Task: estimate the MS1 result for Li2AlGaTe2Se2 (space group P1) (remark: doubtful: it includes the strain energy of another functional's geometry).
Answer: mixing enthalpy with respect to Pc Li₂AlGaTe₄ and Pc Li₂AlGaSe₄ 16.48 meV atom⁻¹

Q: What does DFT-HSE06 give for Li₄Al₂Ga₂Te₅Se₃ (space group P1) (remark: doubtful: it includes the strain energy of another functional's geometry)?
A: The mixing enthalpy with respect to Pc Li₂AlGaTe₄ and Pc Li₂AlGaSe₄ is 8.704 meV atom⁻¹.